Q: What does HSE06@PBE give for monoclinic ordered SbSBr0.25I0.75 (space group Pm) ([001] axis strained uniaxially by +1%) (remark: doubtful: the step to a band edge, which was taken from another method's bands, may not hold here)?
A: The calculated band gap is 2.21 eV.

Q: What does GFN1-xTB (tight binding) give for tetragonal ordered Sn0.125Si0.375Ge0.5 (space group I-42m) (remark: doubtful: the gap is so narrow that the bands may be crossed or inverted)?
A: The calculated band gap is 0.08 eV.

Task: estimate the HSE06 hybrid DFT result for trigonal Sc2YN3 (space group P-3m1) ([1-100] axis strained uniaxially by +0.8%) (remark: doubtful: the step to a band edge, which was taken from another method's bands, may not hold here).
Answer: calculated band gap 0.90 eV

Task: estimate the DFT (PBEsol) result for orthorhombic lanthanum aluminum oxide (space group Imma).
Answer: calculated band gap 3.73 eV
Experiment gives LaAlO3 (perovskite) a band gap of 5.6 eV (d-state bandgap).

Q: What does DFT (PBE) give for trigonal YAlO3 (space group P3m1)?
A: The calculated band gap is 2.84 eV.

Q: What does HSE06@PBE give for tetragonal tin(IV) selenide (space group I-42d) (lattice fixed to that of GeSe2)?
A: The calculated band gap is 1.87 eV.
Experimentally, unstrained SnSe2 (CdI2 type (C6), P-3m1) has a band gap of 1.0 eV (indirect).

Q: What does GW (G0W0@PBE) give for trigonal ZnMg2O3 (space group P-3m1) (+0.75% isotropic strain within the (0001) plane)?
A: The calculated band gap is 4.97 eV.

Task: estimate the DFT (PBEsol) result for Ba2PbTiO6 (space group Pmm2) (-3.6% uniaxial strain along [100], other dimensions held).
Answer: calculated band gap 0.70 eV

Task: estimate the DFT (PBE) result for rhombohedral LuRbSbI (space group R3m) (under 4 GPa pressure).
Answer: calculated band gap 1.16 eV

Task: estimate the DFT-LDA result for TaNbCo4 (space group R-3m) (spins alternating (11-20) planes).
Answer: calculated band gap 0.00 eV

Task: estimate the r2SCAN0 result for monoclinic ordered Sc0.875Ga0.125N (space group C2/m).
Answer: calculated band gap 2.18 eV

Task: estimate the r2SCAN meta-GGA result for orthorhombic Ga2InP3 (space group Imm2).
Answer: calculated band gap 1.70 eV

Q: What does DFT-LDA give for SnGeS2 (space group Pmn21) (at 2 GPa)?
A: The calculated band gap is 0.52 eV.

Q: What does DFT (PBE) give for rhombohedral Ga4Fe6Li (space group R-3m) (-3% isotropic strain within the (0001) plane)?
A: The calculated band gap is 0.00 eV.

Task: estimate the HSE06 hybrid DFT result for hexagonal ZrSeTe (space group P63mc) (lattice fixed to that of MoSeTe).
Answer: calculated band gap 0.00 eV

Task: estimate the PBE+D3(BJ) result for trigonal ordered Hf0.6Zr0.4STe (space group P3m1) (+1.5% isotropic strain within the (0001) plane).
Answer: calculated band gap 0.00 eV